## Ta3Ru (space group Fm-3m)
r2SCAN results
N(E) within ~0.4 eV of E$_{F}$: 0.626 states/eV per atom

## Sr8PtBi5 (space group I-4), neutral N interstitial, 28-atom cell
TASK results
N(E) within ~0.4 eV of E$_{F}$: 0.150 states/eV per atom

## NiSnSb (space group Pmn21), Co substituting for Ni, 1 in 8
PBEsol results
N(E) within ~0.4 eV of E$_{F}$: 0.404 states/eV per atom

## cubic Ga$_{2}$NTi$_{3}$ (space group P4$_{1}$32, #213), V$_\text{N}^{×}$, supercell size: 24 atoms
HSE06 results
N(E) within ~0.4 eV of E$_{F}$: 0.535 states/eV per atom

## rhombohedral InMg$_{2}$N (space group R-3m, #166)
SOGGA results
remark: doubtful
N(E) within ~0.4 eV of E$_{F}$: 0.238 states/eV per atom

## cubic AgAuCaIn (space group F-43m, #216), Ag$_\text{In}^{×}$, supercell size: 32 atoms
HSE06 results
N(E) within ~0.4 eV of E$_{F}$: 0.315 states/eV per atom

## monoclinic Ag$_{4}$LaZn$_{8}$ (space group C2/m, #12), C$_\text{i}^{×}$, supercell size: 26 atoms
HSE06 results
N(E) within ~0.4 eV of E$_{F}$: 0.347 states/eV per atom

## MgLa2Zn3In4 (space group P-4m2)
WC results
N(E) within ~0.4 eV of E$_{F}$: 0.358 states/eV per atom

## rhombohedral Ag$_{6}$Au$_{8}$Pt (space group R-3, #148), Pt$_\text{Au}^{×}$ (next to 5 Ag, 7 Au and 1 Pt), supercell size: 30 atoms
PBEsol results
N(E) within ~0.4 eV of E$_{F}$: 0.299 states/eV per atom

## orthorhombic LaRh$_{2}$Zn$_{5}$ (space group Immm, #71), Ag$_\text{Zn}$ (9-fold site), substitution level 1/20
WC results
N(E) within ~0.4 eV of E$_{F}$: 0.460 states/eV per atom

## Ag12CuIn3 (space group P4/mmm)
PBEsol results
remark: doubtful
N(E) within ~0.4 eV of E$_{F}$: 0.299 states/eV per atom

## tetragonal Ga$_{4}$Ir$_{3}$Pt (space group P4/mmm, #123), Hg$_\text{Ga}$ (14-fold site), substitution level 1/16
PBEsol results
N(E) within ~0.4 eV of E$_{F}$: 0.282 states/eV per atom

## hexagonal AlCuNiZr (space group P-6m2, #187), Na$_\text{Zr}$ (8-fold site), substitution level 1/8
PBEsol results
N(E) within ~0.4 eV of E$_{F}$: 0.570 states/eV per atom

## monoclinic As$_{6}$MoTaW$_{2}$ (space group Cm, #8), Ta$_\text{W}^{×}$ (6-fold site), supercell size: 30 atoms
rev-vdW-DF2 results
N(E) within ~0.4 eV of E$_{F}$: 0.427 states/eV per atom

## tetragonal FeSi$_{2}$ (space group P4/mmm, #123), Na$_\text{Fe}$, doped with 12.5% sodium
PBEsol results
N(E) within ~0.4 eV of E$_{F}$: 0.422 states/eV per atom
spin polarisation of the electronic states near the Fermi level: 4.98 %
net spin magnetic moment per cell: 0.540 μB
highest spin moment of any atom: 0.109 μB

## rhombohedral Ag$_{2}$Cr$_{3}$S$_{8}$Ta (space group R-3m, #166), Cr$_\text{Ag}^{×}$, supercell size: 28 atoms
PBEsol results
remark: doubtful: the moment doesn't fit the electron count, so bands are partly filled on this k-mesh
N(E) within ~0.4 eV of E$_{F}$: 0.330 states/eV per atom
spin polarisation of the electronic states near the Fermi level: 23.77 %
net spin magnetic moment per cell: 19.9 μB
highest spin moment of any atom: 3.069 μB

## TaRu2RhAl2 (space group P4mm), neutral Ta vacancy (8-fold site), 48-atom cell
PBEsol results
N(E) within ~0.4 eV of E$_{F}$: 0.674 states/eV per atom

## rhombohedral C$_{21}$Hf$_{7}$Mo$_{2}$Nb$_{12}$W$_{7}$ (space group R3, #146), dopants far apart
r2SCAN results
N(E) within ~0.4 eV of E$_{F}$: 0.294 states/eV per atom

## tetragonal GeLa$_{2}$Ru$_{2}$Si (space group P4mm, #99), Al$_\text{Si}$, substitution level 1/4
vdW-DF2 results
N(E) within ~0.4 eV of E$_{F}$: 0.721 states/eV per atom

## hexagonal Au$_{2}$Nb (space group P6/mmm, #191)
rVV10 results
N(E) within ~0.4 eV of E$_{F}$: 0.419 states/eV per atom

## YSi2 (space group P6/mmm), Bi substituting for Si, 1 in 16
SCAN results
N(E) within ~0.4 eV of E$_{F}$: 0.478 states/eV per atom

## hexagonal PdSbSr (space group P6$_{3}$/mmc, #194), Sr$_\text{Sb}^{×}$, supercell size: 24 atoms
r2SCAN results
remark: doubtful
N(E) within ~0.4 eV of E$_{F}$: 0.390 states/eV per atom

## tetragonal AuCo$_{2}$Hf$_{5}$ (space group I4/mcm, #140), Cu$_\text{Au}$, substitution level 1/4
MS-PBEl results
N(E) within ~0.4 eV of E$_{F}$: 0.936 states/eV per atom

## tetragonal AuCo$_{2}$Se$_{4}$ (space group I4$_{1}$/amd, #141), Te$_\text{Se}$, substitution level 1/16
PBEsol results
N(E) within ~0.4 eV of E$_{F}$: 0.468 states/eV per atom